DFT results

r2SCAN+rVV10 gives perovskite SrTiO3 ((001) film clamped to the lattice of CaRuO3, space group I4cm) (remark: not checked against measurements) an average distance from Sr to its bonded neighbors of 2.699 angstrom, a shortest Sr bond length of 2.556 angstrom, an effective number of nearest neighbors around Sr of 11.0, a maximum displacement of strontium atoms from their ideal sites of 0.07 angstrom, an average distance from Ti to its bonded neighbors of 1.932 angstrom and a shortest Ti bond length of 1.878 angstrom.

r2SCAN+rVV10 predicts that Al-substituted perovskite SrHfO3 (1 Al_Hf + 1 H_i per 8 f.u.) (lowest arrangement found, stress-free, space group P1) (remark: not checked against measurements) has an average distance from Sr to its bonded neighbors of 2.699 angstrom, a shortest Sr bond length of 2.509 angstrom, an effective number of nearest neighbors around Sr of 8.8, a maximum displacement of strontium atoms from their ideal sites of 0.37 angstrom, an average distance from Hf to its bonded neighbors of 2.072 angstrom and a shortest Hf bond length of 2.014 angstrom.

r2SCAN+rVV10 predicts that SrO with the sodium chloride structure (stress-free, space group Fm-3m) (remark: not checked against measurements) has an average distance from Sr to its bonded neighbors of 2.571 angstrom, a shortest Sr bond length of 2.571 angstrom, an effective number of nearest neighbors around Sr of 6, a maximum displacement of strontium atoms from their ideal sites of 0.00 angstrom and a maximum displacement of oxygen atoms from their ideal sites of 0.00 angstrom.

r2SCAN+rVV10 gives SrZrO3 (perovskite) ((111) film at +2% biaxial strain, space group P21/c) (remark: not checked against measurements) an average distance from Sr to its bonded neighbors of 2.699 angstrom, a shortest Sr bond length of 2.535 angstrom, an effective number of nearest neighbors around Sr of 7.9, a maximum displacement of strontium atoms from their ideal sites of 0.20 angstrom, an average distance from Zr to its bonded neighbors of 2.112 angstrom and a shortest Zr bond length of 2.104 angstrom.

r2SCAN+rVV10 gives perovskite-phase SrTiO3 with 2 gadolinium substituted for strontium and 1 strontium vacancy for every 8 formula units (lowest arrangement found, stress-free, space group Pmm2) (remark: not checked against measurements) an average distance from Sr to its bonded neighbors of 2.695 angstrom, a shortest Sr bond length of 2.479 angstrom, an effective number of nearest neighbors around Sr of 10.7, a maximum displacement of strontium atoms from their ideal sites of 0.13 angstrom, an average distance from Gd to its bonded neighbors of 2.409 angstrom and a shortest Gd bond length of 2.386 angstrom.

r2SCAN+rVV10 gives a (111) superlattice of perovskite SrTiO3 and SrHfO3 (1 and 1 cation planes in turn, stress-free, space group P21/c) (remark: not checked against measurements) an average distance from Sr to its bonded neighbors of 2.734 angstrom, a shortest Sr bond length of 2.544 angstrom, an effective number of nearest neighbors around Sr of 10.0, a maximum displacement of strontium atoms from their ideal sites of 0.07 angstrom, an average distance from Hf to its bonded neighbors of 2.066 angstrom and a shortest Hf bond length of 2.066 angstrom.

r2SCAN+rVV10 predicts that Sr4Zr3O10 in the Ruddlesden-Popper structure (stress-free, space group P21/c) (remark: not checked against measurements; the Ruddlesden-Popper cell can't hold tilts that may lower it) has an average distance from Sr to its bonded neighbors of 2.635 angstrom, a shortest Sr bond length of 2.430 angstrom, an effective number of nearest neighbors around Sr of 7, a maximum displacement of strontium atoms from their ideal sites of 0.19 angstrom, an average distance from Zr to its bonded neighbors of 2.095 angstrom and a shortest Zr bond length of 2.082 angstrom.

r2SCAN+rVV10 predicts that SrHfO3 (perovskite) ((111) film at 0% biaxial strain, space group Pnma) (remark: not checked against measurements) has an average distance from Sr to its bonded neighbors of 2.690 angstrom, a shortest Sr bond length of 2.520 angstrom, an effective number of nearest neighbors around Sr of 8.2, a maximum displacement of strontium atoms from their ideal sites of 0.15 angstrom, an average distance from Hf to its bonded neighbors of 2.078 angstrom and a shortest Hf bond length of 2.076 angstrom.

r2SCAN+rVV10 gives a perovskite-type SrTiO3/BaTiO3 superlattice with (001) interfaces (3 and 1 cation planes in turn, stress-free, space group Cm) (remark: not checked against measurements; its symmetry isn't settled) an average distance from Sr to its bonded neighbors of 2.757 angstrom, a shortest Sr bond length of 2.684 angstrom, an effective number of nearest neighbors around Sr of 11.9, a maximum displacement of strontium atoms from their ideal sites of 0.10 angstrom, an average distance from Ba to its bonded neighbors of 2.813 angstrom and a shortest Ba bond length of 2.750 angstrom.

r2SCAN+rVV10 predicts that perovskite-phase SrTiO3 with Ba occupying 4 of the Sr sites in 8 formula units (one quasi-random cell, (001) film at +3% biaxial strain, space group Ama2) (remark: not checked against measurements; for one orientation of the dopants) has an average distance from Sr to its bonded neighbors of 2.778 angstrom, a shortest Sr bond length of 2.632 angstrom, an effective number of nearest neighbors around Sr of 11.3, a maximum displacement of strontium atoms from their ideal sites of 0.21 angstrom, an average distance from Ba to its bonded neighbors of 2.842 angstrom and a shortest Ba bond length of 2.714 angstrom.

r2SCAN+rVV10 predicts that defect-pyrochlore-type SrTiO3 (stress-free, space group Fd-3m) (remark: not checked against measurements; the defect-pyrochlore cell's phonons weren't tested) has an average distance from Sr to its bonded neighbors of 2.527 angstrom, an effective number of nearest neighbors around Sr of 6, an average distance from Ti to its bonded neighbors of 1.967 angstrom and an effective number of nearest neighbors around Ti of 6.

r2SCAN+rVV10 gives SrTiO3 perovskite (2 Sc_Ti + 1 O vacancy per 4 f.u.) (lowest arrangement found, stress-free, space group Cm) (remark: not checked against measurements) an average distance from Sr to its bonded neighbors of 2.685 angstrom, a shortest Sr bond length of 2.536 angstrom, an effective number of nearest neighbors around Sr of 8.7, a maximum displacement of strontium atoms from their ideal sites of 0.33 angstrom, an average distance from Sc to its bonded neighbors of 2.052 angstrom and a shortest Sc bond length of 1.964 angstrom.

r2SCAN+rVV10 predicts that Ruddlesden-Popper Sr3Ti2O7 with 1 Zr for Ti in 2 formula units (stress-free, space group C2) (remark: not checked against measurements) has an average distance from Sr to its bonded neighbors of 2.688 angstrom, a shortest Sr bond length of 2.449 angstrom, an effective number of nearest neighbors around Sr of 9.1, a maximum displacement of strontium atoms from their ideal sites of 0.12 angstrom, an average distance from Zr to its bonded neighbors of 2.067 angstrom and a shortest Zr bond length of 2.057 angstrom.

r2SCAN+rVV10 gives Sr5Ti4O13 in the Ruddlesden-Popper structure ((001) film at 0% biaxial strain, space group Ccce) (remark: not checked against measurements) an average distance from Sr to its bonded neighbors of 2.712 angstrom, a shortest Sr bond length of 2.474 angstrom, an effective number of nearest neighbors around Sr of 10.6, a maximum displacement of strontium atoms from their ideal sites of 0.02 angstrom, an average distance from Ti to its bonded neighbors of 1.951 angstrom and a shortest Ti bond length of 1.945 angstrom.

r2SCAN+rVV10 predicts that perovskite-phase SrTiO3 with C occupying 1 of the Ti sites in 8 formula units (stress-free, space group P1) (remark: not checked against measurements) has an average distance from Sr to its bonded neighbors of 2.732 angstrom, a shortest Sr bond length of 2.498 angstrom, an effective number of nearest neighbors around Sr of 11.1, a maximum displacement of strontium atoms from their ideal sites of 0.34 angstrom, an average distance from Ti to its bonded neighbors of 1.925 angstrom and a shortest Ti bond length of 1.718 angstrom.

r2SCAN+rVV10 gives a (111) superlattice of perovskite SrTiO3 and CaZrO3 (2 and 2 cation planes in turn, stress-free, space group R3) (remark: not checked against measurements) an average distance from Sr to its bonded neighbors of 2.708 angstrom, a shortest Sr bond length of 2.512 angstrom, an effective number of nearest neighbors around Sr of 9.7, a maximum displacement of strontium atoms from their ideal sites of 0.13 angstrom, an average distance from Ca to its bonded neighbors of 2.396 angstrom and a shortest Ca bond length of 2.307 angstrom.